DFT results

According to r2SCAN + one-dimensional multiphonon theory with HSE06 coupling, a Bi atom occupying an Y lattice site (Bi_Y) in C-type yttrium oxide (on the Y site with 6 O neighbours at a mean 2.28 Å, net spin 0 μB at charge 0 and 1 μB at charge -1) (remark: one charge is never the lowest (negative U); such values missed their lab check badly, and real capture can be far faster) has a direct multiphonon capture cross-section at 300 K (electron capture at charge 0) of 1.1e-15 cm².
According to scalar-relativistic r2SCAN, the lanthanum–lead neutral-atom pair in isolation (lowest electronic state found, spin-unrestricted) has a net number of unpaired spins (1.8 Å apart) of 1, a net number of unpaired spins (2 Å apart) of 1, a net number of unpaired spins (2.2 Å apart) of 1, a net number of unpaired spins (2.4 Å apart) of 1 and a net number of unpaired spins (2.6 Å apart) of 1.
At the r2SCAN level, an additional Cl atom in a-Ta75Si25 (mean over cells, without zero-point energy) (remark: not checked against measurements; for H in metallic glasses such barriers are mostly above the measured ones; a learned potential made the glass) shows an activation energy of permeation (per atom, from Cl2 gas) of 3.15 eV.
According to HSE06 ΔSCF on r2SCAN+rVV10 geometries, a C atom (in C4H13HfN2O; bonded to 3 H and N; one of 4 alike) of the adsorbed product of the step O-Hf(NMe2)3* + H2O → O-Hf(NMe2)2(OH)* + HNMe2 (earlier: Hf(NMe2)4 binds at O-H and loses NMe2 as HNMe2) on amorphous HfO2 surface at a coverage of 6.7 OH per nm² (coverage 0.84 per nm²) (remark: not checked against measurements; one small patch, and a learned potential made the glass; the product may have lower forms) has a core-level C 1s binding-energy shift (relative to C bonded to 3 H and N in gaseous Hf(NMe2)4, a mean over 8 such atoms) of -0.89 eV.
According to r2SCAN, a Ga atom occupying a Zr lattice site neighboring a Ge atom occupying a Zr lattice site (Ga_Zr–Ge_Zr) in monoclinic zirconia in #14 (charge -1) has a Bader charge of Zr (one atom 4.2 Å from the defect's centre) of 2.66 e, a Bader charge of O (one atom 4.4 Å from the defect's centre) of -1.32 e, a Bader charge of Zr (one atom 5.5 Å from the defect's centre) of 2.66 e and a Bader charge of O (one atom 7.0 Å from the defect's centre) of -1.31 e.
According to RPBE//rev-vdW-DF2, the reaction cyclo[CH(SiI3)CHCHCHCH]* → (Cp)* + SiI3* on Si-terminated C49-TiSi2(021) (axes a < c < b) (remark: not checked against measurements; the surface itself rearranges; an adsorbate has partly split) has a reaction energy (each species adsorbed separately) of -0.14 eV.
According to r2SCAN, an O atom (bonded to 3 In and 1 Zn; 2.76 Å from the defect) at an O vacancy (charge +2; the missing O was bonded to 2 In and 2 Zn; nearest metals In at 2.2 Å, Zn at 2.3 Å, Zn at 2.5 Å, In at 2.7 Å and Zn at 2.9 Å) in amorphous In-Zn mixed oxide with a molar In-to-Zn ratio of 1:1 (remark: not checked against measurements; a learned potential made the glass; includes a lasting rearrangement of the glass; without the cell's charged background, about 0.2 eV higher per unit of positive charge; with the core hole its sign may differ) has an initial-state O 1s binding-energy shift (relative to its element's mean in the defect-free film) of 0.28 eV and an initial-state O 1s binding-energy shift (relative to the same atom without the defect) of 0.16 eV.
According to PBEsol, nickel trialuminide in #62 (cementite-type structure, axes c < a < b, in tension along [001], other stresses relaxed) has a true tensile stress (at 13.8% tensile strain) of 9.88 GPa, a true tensile stress (at 15% tensile strain) of 9.88 GPa and a true tensile stress (at 17.5% tensile strain) of 9.64 GPa.